Calculated properties

amorphous GaZnO_x (Ga/Zn = 5/1), pristine
functional: r2SCAN with semicore states
remark: such values missed their lab check; a learned potential made the glass
mean size of the quadrupole coupling C_Q of ⁶⁷Zn, highest of 8 quenched samples: 24.4 MHz
1σ spread of the average magnitude of the ⁶⁷Zn nuclear quadrupole coupling constant (C_Q) over 8 quenched structures: 2.3 MHz
average magnitude of the ⁷¹Ga quadrupole coupling constant C_Q, mean of 8 quenched samples: 17.9 MHz
average magnitude of the ⁷¹Ga quadrupole coupling constant C_Q, minimum of 8 quenched samples: 16.6 MHz
gallium-71 mean absolute C_Q (max of 8 quenched samples): 19.3 MHz
1σ of the mean absolute ⁷¹Ga C_Q over 8 quenched samples: 0.9 MHz

amorphous In-Ga-Zn-O (In:Ga:Zn = 2:3:1), 12 Zn atoms, quenched, defect-free, sample ID 5
functional: LAK on r2SCAN geometries
remark: such values missed their lab check; a learned potential made the glass
site-averaged absolute value of C_Q for ⁶⁷Zn (all Zn sites): 21.5 MHz
⟨abs(C_Q)⟩ of ⁶⁷Zn over the 8 sites with 4 Zn–O bonds each: 24.2 MHz
⟨abs(C_Q)⟩ of ⁶⁷Zn over the 4 sites with 5 Zn–O bonds each: 16.0 MHz

amorphous InZnO_x (In/Zn = 1/1), pristine
functional: r2SCAN with semicore states
remark: such values missed their lab check; a learned potential made the glass
mean size of the quadrupole coupling C_Q of ⁶⁷Zn, highest of 7 quenched samples: 23.0 MHz
1σ spread of the average magnitude of the ⁶⁷Zn nuclear quadrupole coupling constant (C_Q) over 7 quenched structures: 1.3 MHz

amorphous In-Ga-Zn-O (In:Ga:Zn = 1:4:1), 12 Zn atoms, quenched, defect-free, sample ID 5
functional: LAK on r2SCAN geometries
remark: such values missed their lab check; a learned potential made the glass
site-averaged absolute value of C_Q for ⁶⁷Zn (all Zn sites): 24.0 MHz
⟨abs(C_Q)⟩ of ⁶⁷Zn over the 7 sites with 4 Zn–O bonds each: 26.6 MHz
⟨abs(C_Q)⟩ of ⁶⁷Zn over the 5 sites with 5 Zn–O bonds each: 20.2 MHz

amorphous In-Ga-Zn-O (In:Ga:Zn = 1:1:4), 48 Zn atoms, quenched, defect-free, sample ID 6
functional: r2SCAN with semicore states
remark: such values missed their lab check; a learned potential made the glass
site-averaged absolute value of C_Q for ⁶⁷Zn (all Zn sites): 19.8 MHz
⟨abs(C_Q)⟩ of ⁶⁷Zn over the 43 sites with 4 Zn–O bonds each: 19.9 MHz
⟨abs(C_Q)⟩ of ⁶⁷Zn over the 5 sites with 5 Zn–O bonds each: 18.5 MHz

amorphous InGaZnO₄ generated with a cooling rate of 3 K/ps, 24 Zn atoms, quenched, defect-free, sample ID 6
functional: LAK on r2SCAN geometries
remark: such values missed their lab check; a learned potential made the glass
site-averaged absolute value of C_Q for ⁶⁷Zn (all Zn sites): 21.4 MHz
⟨abs(C_Q)⟩ of ⁶⁷Zn over the 16 sites with 4 Zn–O bonds each: 21.4 MHz
⟨abs(C_Q)⟩ of ⁶⁷Zn over the 7 sites with 5 Zn–O bonds each: 16.6 MHz

amorphous GaZnO_x (Ga/Zn = 2/1), 24 Zn atoms, quenched, defect-free, sample ID 8
functional: LAK on r2SCAN geometries
remark: such values missed their lab check; a learned potential made the glass
site-averaged absolute value of C_Q for ⁶⁷Zn (all Zn sites): 25.4 MHz
⟨abs(C_Q)⟩ of ⁶⁷Zn over the 3 sites with 3 Zn–O bonds each: 52.5 MHz
⟨abs(C_Q)⟩ of ⁶⁷Zn over the 20 sites with 4 Zn–O bonds each: 21.1 MHz